amorphous SiO2 with 4.1 OH per nm², etch step (*O)SiF3 + HF(g) + MeOH(g) → *OH + CH3OH(g) + SiF4(g) (HF breaking the last Si-O back bond, with MeOH as the proton's relay; once the site has reacted with 2 HF), at the Si that starts bonded to F at 1.56, F at 1.57, F at 1.57 and O at 1.60 Å, whose 1.60 Å bond breaks, 1.45 nm² cell by HSE06-D3(BJ)//r2SCAN+rVV10 (remark: not checked against measurements; a better way to the gas may need less; one patch of a glass that a learned potential made; one site of one small amorphous model; the surface is metastable, as it has a lower form) => desorption energy of both gaseous products 0.99 eV
reaction TaCp2(NH)* → TaCp2N* + H* on N-terminated ε-TaN(10-11) by optB88-vdW//rev-vdW-DF2 (remark: this method puts whole depositions too far uphill; an adsorbate's ring lies on the surface, and has nearly left its metal) => reaction energy (each species adsorbed separately) -0.67 eV